First-principles data

| compound | symmetry | system | functional | WF [eV] |
|---|---|---|---|---|
| orthorhombic HfCoSi3 (100) | Cmmm | 5.7 Å thick film | hybrid DFT (HSE06) | 4.76 |
| IrNiCuAl | - | (110) film, about 8 Å thick, with Pt for the outermost Al | hybrid DFT (HSE06) | 5.18 |